Calculated properties

Within PBE0-D3(BJ)//ωB97X-D3(BJ), the gas-phase dissociative ionization e⁻ + CoCp(CO)(thf) → CoCp(CO) + THF⁺ + 2 e⁻ (thf: tetrahydrofuran) (remark: not checked against measurements; a ground state's spin is unsure) is found to have a 0 K thermochemical threshold energy of 9.49 eV.